* Ir3Nb2Mg (P4/mmm, tetragonal): r²SCAN density of states at the Fermi level with spin-orbit coupling 0.77 per eV per atom, atomization energy per atom with SOC 6.14 eV per atom
* Hf3Ti2Rh3 (P63/mcm): r²SCAN density of states at the Fermi level with spin-orbit coupling 0.87 per eV per atom, atomization energy per atom with SOC 6.12 eV per atom
* Bi2AlAu3 (Pm, monoclinic): r²SCAN density of states at the Fermi level with spin-orbit coupling 0.35 per eV per atom
* CrMnRuSb (F-43m): r²SCAN density of states at the Fermi level with spin-orbit coupling 0.66 per eV per atom
* PbIn4Sr3 (Cmcm, orthorhombic): r²SCAN density of states at the Fermi level with spin-orbit coupling 0.20 per eV per atom
* Au2MgSrLi (I-4m2, tetragonal): r²SCAN density of states at the Fermi level with spin-orbit coupling 0.38 per eV per atom
* Re4Ca11O24 (I41, tetragonal): r²SCAN density of states at the Fermi level with spin-orbit coupling 0.14 per eV per atom
* GaPtLaN (P4/nmm, tetragonal): r²SCAN density of states at the Fermi level with spin-orbit coupling 0.29 per eV per atom